formula; space group; functional; remark; result
Nb3SeO8; C2/m; LDA; doubtful: it includes the strain energy of another functional's geometry; energy of formation -2.14 eV/atom
Y₂Cu₃Si; #166; r2SCAN+SOC; -; density of states within about 0.2 eV of the Fermi level 0.508 states/eV per atom